Calculated properties

DFT-PBEsol predicts that Hf2GeSiO8 [P2/m] has a conduction-band effective mass of 0.44 mₑ. HSE06+D3 gives SiCl4 [I-43m] (at 2 gigapascals) a conduction-band effective mass of 0.66 mₑ. MVS gives C6N4 [P2_1/c] a conduction-band effective mass of 1.43 mₑ. vdW-DF-C09 predicts that Ca2SiTe4 [P2_1/m] (remark: doubtful) has a conduction-band effective mass of 0.39 mₑ. rVV10 gives C2Cl4N3P [Cmcm] (+1% isotropic strain within the (001) plane) (remark: doubtful) a conduction-band effective mass of 3.81 mₑ. DFT-PBEsol predicts that CaPAsO6 [P312] has a conduction-band effective mass of 0.58 mₑ. DFT (LDA) predicts that AlGa3TeSeS2 [P1] (50% unlike-species pairs, P1 ordering) (remark: doubtful) has a conduction-band effective mass of 0.21 mₑ. BLYP predicts that RbLiPbF6 [P312] has a conduction-band effective mass of 1.36 mₑ.